KLiY2Cl8 [P2/m, No. 10] / r²SCAN+rVV10 / Li quadrupolar coupling constant CQ (absolute value): 0.108 MHz / highest ν_NQR(Li): 0.056 MHz / principal EFG component Vzz at the Y site: -7.00 ×10²¹ V/m² / yttrium electric field gradient (EFG) asymmetry parameter: 0.83
MgPd4PtAs [P4/mmm, No. 123] / DFT (r2SCAN) / As quadrupolar coupling constant CQ (absolute value): 18.5 MHz / highest ν_NQR(As): 9.24 MHz
C32H34N2O2S2 [P-1, No. 2] / r²SCAN+rVV10 / N quadrupolar coupling constant CQ (absolute value): 4.18 MHz / highest ν_NQR(N): 3.27 MHz / principal EFG component Vzz at the S site: 19.0 ×10²¹ V/m² / sulfur electric field gradient (EFG) asymmetry parameter: 0.89 / S quadrupolar coupling constant CQ (absolute value): 32.0 MHz / highest ν_NQR(S): 18.0 MHz
Ca8Ga2Al [Immm] / DFT (r2SCAN) / Al quadrupolar coupling constant CQ (absolute value): 1.76 MHz / highest ν_NQR(Al): 0.498 MHz
BaMgPtZn2 [Imm2, No. 44] / DFT (r2SCAN) / Mg quadrupolar coupling constant CQ (absolute value): 4.48 MHz / highest ν_NQR(Mg): 1.19 MHz
K2CeCuCl8 [P-1, No. 2] / r²SCAN+U+rVV10 / Cu quadrupolar coupling constant CQ (absolute value): 65.6 MHz / highest ν_NQR(Cu): 32.8 MHz
ZnNiSnF6 [P312, No. 149] / r²SCAN+U / Ni quadrupolar coupling constant CQ (absolute value): 0.663 MHz / highest ν_NQR(Ni): 0.331 MHz / principal EFG component Vzz at the Sn site: -2.04 ×10²¹ V/m² / tin electric field gradient (EFG) asymmetry parameter: 0.00 / principal EFG component Vzz at the F site: -6.96 ×10²¹ V/m² / fluorine electric field gradient (EFG) asymmetry parameter: 0.15
BaZnGeSe4 [Ama2, No. 40] / r²SCAN+rVV10 / Zn quadrupolar coupling constant CQ (absolute value): 4.66 MHz / highest ν_NQR(Zn): 1.36 MHz / principal EFG component Vzz at the Ge site: -0.85 ×10²¹ V/m² / germanium electric field gradient (EFG) asymmetry parameter: 0.50 / Ge quadrupolar coupling constant CQ (absolute value): 4.01 MHz / highest ν_NQR(Ge): 0.654 MHz
Ba2Sn2Sb2As [C2/m, No. 12] / r²SCAN+rVV10 / As quadrupolar coupling constant CQ (absolute value): 199 MHz / highest ν_NQR(As): 99.6 MHz
Ga2GeBi [I-42d, No. 122] / r²SCAN+rVV10 / Ge quadrupolar coupling constant CQ (absolute value): 6.31 MHz / highest ν_NQR(Ge): 1.05 MHz / principal EFG component Vzz at the Bi site: 3.85 ×10²¹ V/m² / bismuth electric field gradient (EFG) asymmetry parameter: 0.00 / Bi quadrupolar coupling constant CQ (absolute value): 39.3 MHz / highest ν_NQR(Bi): 6.54 MHz
CaMgPdGa2 [Imm2, No. 44] / DFT (r2SCAN) / Mg quadrupolar coupling constant CQ (absolute value): 1.75 MHz / highest ν_NQR(Mg): 0.477 MHz / principal EFG component Vzz at the Pd site: 7.68 ×10²¹ V/m² / palladium electric field gradient (EFG) asymmetry parameter: 0.14 / Pd quadrupolar coupling constant CQ (absolute value): 123 MHz / highest ν_NQR(Pd): 36.6 MHz
C10H6ClNO [P2_1/c, No. 14] / r²SCAN+rVV10 / N quadrupolar coupling constant CQ (absolute value): 4.60 MHz / highest ν_NQR(N): 3.61 MHz / principal EFG component Vzz at the Cl site: 33.1 ×10²¹ V/m² / chlorine electric field gradient (EFG) asymmetry parameter: 0.18 / Cl quadrupolar coupling constant CQ (absolute value): 65.3 MHz / highest ν_NQR(Cl): 32.8 MHz
RbGaAs [C2/m, No. 12] / r²SCAN+rVV10 / Ga quadrupolar coupling constant CQ (absolute value): 15.2 MHz / highest ν_NQR(Ga): 8.33 MHz / principal EFG component Vzz at the As site: -8.75 ×10²¹ V/m² / arsenic electric field gradient (EFG) asymmetry parameter: 0.12 / As quadrupolar coupling constant CQ (absolute value): 65.8 MHz / highest ν_NQR(As): 33.0 MHz
HfPdGe [P-62m, No. 189] / DFT (r2SCAN) / Pd quadrupolar coupling constant CQ (absolute value): 54.6 MHz / highest ν_NQR(Pd): 15.1 MHz
K3MnBrF6 [P4/mbm, No. 127] / r²SCAN+U / Br quadrupolar coupling constant CQ (absolute value): 1.41 MHz / highest ν_NQR(Br): 0.705 MHz
ScHfAu4 [P4/mmm, No. 123] / DFT (r2SCAN) / Hf quadrupolar coupling constant CQ (absolute value): 681 MHz / highest ν_NQR(Hf): 146 MHz